Calculated properties

At the r²SCAN+D3(BJ) level, S (elemental sulfur) (space group P21/c, #14) (remark: doubtful) shows a mean electron effective mass of 0.84 m_e.

At the TASK level, Ga2Al4P3Sb3 (space group P-4m2, #115) (ε_biax = -3.6% in the (001) plane, all other strains zero) shows a mean electron effective mass of 0.26 m_e.

According to HSE06+D3, GaS (space group R-3m) (-1% biaxial strain in the (10-10) plane) has a mean electron effective mass of 0.51 m_e.

According to HSE06 hybrid DFT, RbBe4As3 (space group P4/mmm) has a mean electron effective mass of 0.37 m_e.

At the DFT-LDA level, C5H5Cl3Ti (space group P21/m) (at 1 GPa) (remark: doubtful) shows a mean electron effective mass of 3.56 m_e.

According to DFT (PBEsol), Cs2AgRhCl6 (space group Fm-3m, #225) (at the lattice parameters of Rb2AgRhCl6) has a mean electron effective mass of 0.41 m_e.

At the r²SCAN+D3(BJ) level, C20H16Br2 (space group P-1, #2) (at a pressure of 3 GPa) shows a mean electron effective mass of 1.20 m_e.

According to MN15-L, LiAgC2 (space group P-6m2, #187) (-1.5% isotropic strain within the (0001) plane) has a mean electron effective mass of 0.34 m_e.

According to DFT (PBEsol), Ba2CaMgCd2P2As2 (space group Cm, #8) has a mean electron effective mass of 0.33 m_e.

According to DFT (PBEsol), ordered NaSe0.5S0.5 (space group P63mc, #186) (-1.6% isotropic strain within the (10-10) plane) has a mean electron effective mass of 0.36 m_e.

At the vdW-DF2 level, scheelite-type SrMoO4 (space group I41/a) shows a mean electron effective mass of 2.39 m_e.

According to HISS, ZrTeBrI (space group R3m, #160) has a mean electron effective mass of 1.70 m_e.

According to DFT (PBEsol), InTaO4 (space group Cmcm) (-2.4% biaxial strain in the (001) plane, other dimensions held) has a mean electron effective mass of 0.56 m_e.

At the MS2 level, YbAsO4 (space group I41/amd) (+3% uniaxial strain along [001]) shows a mean electron effective mass of 0.41 m_e.

At the r2SCAN meta-GGA level, KAgHgS2 (space group C2/m) (-3% biaxial strain in the (010) plane) shows a mean electron effective mass of 0.20 m_e.

At the HLE17 level, C5H13Cl3N2Cd (space group P21, #4) shows a mean electron effective mass of 1.67 m_e.